1. (10-11)-oriented Li2ZrF6 surface (No. 162), 12.6 Å thick film: r2SCAN+rVV10 γ_surf 0.6 J m⁻²
2. Nb4WSi3 (I4/mcm), (101) surface, 6.7 Å film: r²SCAN γ_surf 2.4 J m⁻²
3. (11-20)-oriented YFeGe2 surface (No. 166), 4.0 Å thick film: r²SCAN (remark: not the ground state) γ_surf 1.1 J m⁻²
4. (100)-oriented LaRhGeO surface (No. 129), 4.1 Å thick film: GAM (remark: doubtful: it includes the strain energy of another functional's geometry) γ_surf 0.9 J m⁻²
5. (010)-oriented Au3GaSn surface (No. 11), 8.4 Å thick film: AM05 (remark: doubtful: it includes the strain energy of another functional's geometry) γ_surf 0.9 J m⁻²
6. PtSnTe (Pca21), (100) surface, 13.0 Å film: r²SCAN γ_surf 0.9 J m⁻²
7. (010)-oriented ordered Zr0.5Ti0.5Si2 surface (No. 2), 5.0 Å thick film: HSEsol (remark: doubtful: it includes the strain energy of another functional's geometry) γ_surf 1.8 J m⁻²
8. (010)-oriented Ca2PtP surface (No. 38), 4.3 Å thick film: HISS (remark: doubtful: it includes the strain energy of another functional's geometry) γ_surf 0.8 J m⁻²
9. (010)-oriented Sr2PtZn surface (No. 11), 4.4 Å thick film: PBEsol γ_surf 0.6 J m⁻²
10. Sr4CaO5 (I4/m), (110) surface, 22.6 Å film: HSE06 γ_surf 0.9 J m⁻²
11. (001)-oriented Ti3Ga2N surface (No. 213), 6.8 Å thick film: r2SCAN+rVV10 (remark: doubtful: it includes the strain energy of another functional's geometry) γ_surf 2.4 J m⁻²
12. (010)-oriented K2Ni3Se4 surface (No. 70), 10.4 Å thick film: PBEsol γ_surf 0.8 J m⁻²
13. (10-11)-oriented Pt3Zn2 surface (No. 166), 7.3 Å thick film: HSE06 (remark: doubtful: it includes the strain energy of another functional's geometry) γ_surf 1.7 J m⁻²
14. CaRuNiSi2 (I-4m2), (100) surface, 7.9 Å film: BEEF-vdW (remark: doubtful: it includes the strain energy of another functional's geometry) γ_surf 1.7 J m⁻²
15. (110)-oriented MgYNiCu surface (No. 216), 6.9 Å thick film: r²SCAN γ_surf 1.2 J m⁻²
16. (11-20)-oriented Na2ScO6I surface (No. 148), 11.0 Å thick film: PBEsol γ_surf 1.4 J m⁻²